Calculated properties

Compound & Theory & Result \\
\hline
sulfur diffusion step along a linkage running from tin at the Si(I) position through tellurium at the O position to germanium at the Si(IV) position at the interface between Si(111) and SiO₂ (model C, across 30, 144° Si–O–Si angle) & HSE06 & energy change in the hop -0.033 eV; migration barrier 0.779 eV \\
Ga(CH₃) insertion into H₃Si-PH₂ & OrbMol (a learned potential, on PBE0 structures) & binding energy of the complex 8.52 kJ/mol; reaction energy -94.44 kJ/mol \\
Ga_Si defect at film site 13 of Si/a-Ti₀.₅₀Si₀.₅₀ interface sample 15 (coordination environment: 7 Ti, 1 Si) & PET-MAD (a learned potential, unrelaxed) & segregation energy from the bulk 0.00886 eV \\
P for Si in plane 5 (site 3, with 1 Ge and 3 Si as neighbours) at a contact of amorphous Ti0.50(Si,Ge)0.50 on Si0.5Ge0.5, wide sample 3 & a tunnelling model on HSE06 (VASP, unrelaxed) & log10 of the contact resistivity in Ω cm² -9.27 \\
As migration along the Si⁰–Si²⁺–O path at a rough Si(001)/SiO₂ interface (entry 27, Si–Si bond length 2.45 Å, Si–O–Si bond angle 142°) & HSE06 & formation energy relative to the atom in crystalline Si 0.795 eV; energy change in the hop 0.875 eV; migration barrier 2.16 eV \\
Cu Σ11(113) GB + O_i (site 1) + C_Cu (loose site) & LDA (VASP, on a learned potential's structure) & segregation energy per defect -0.925 eV; boundary energy -2.51 J/m² \\
Ga migrating via a Si⁴⁺-O-Si⁴⁺ linkage (across linkage 47, Si-O-Si 167°) in an amorphous SiO₂ network with one oxygen atom missing & HSE06 (CP2K, on relaxed structures) & formation energy relative to the atom in crystalline Si 3.12 eV; energy change in the hop -0.473 eV \\
O-decorated Σ3(112) GB in Cu (interstitial position 1) & r2SCAN (our DFT code, on a learned potential's structure, mesh ang: 32) & segregation energy per defect -0.88 eV; boundary energy -0.227 J/m² \\
Al(CH₃) insertion into H₃Si-PH₂ & MP2 (PySCF, basis: jun-cc-pV(Q+d)Z) & binding energy of the complex 14.76 kJ/mol; insertion barrier 40.36 kJ/mol; reaction energy -148.47 kJ/mol \\
arsenic incorporated in the film on the Si site surrounded by 4 Ti and 3 Si atoms (site 11) in wide sample 5 of silicon contacted with amorphous Ti₀.₅₀Si₀.₅₀ & r²SCAN & volume added by the dopant 3.76 Å³; energy left once the dopant is taken out 0.00017 eV; volume change left once the dopant is taken out, in size 0.35 Å³ \\
B-for-Si substitution at plane 3, site 1 (4-fold coordinated by Si) in a-Zr₀.₅₀Si₀.₅₀-on-Si contact sample 1 & r2SCAN (VASP, relaxed) & segregation energy from the bulk -0.344 eV; shift of the electron barrier 0.469 eV; volume added by the dopant -12.2 Å³ \\
O/Rh(1 ML)/Ir(111) (50 L O₂ dosed at 450 K) & r2SCAN (VASP, hop ceiling: 10) & adsorption energy of the last O atoms -1.69 eV; mean O adsorption energy -1.92 eV \\